Simulation summary

RuTa₂CN₂ in Pm by PET-OMAD-S (machine-learned potential) → frequency of the lowest Γ-point optical mode (negative values denote imaginary frequencies) -96.87 cm⁻¹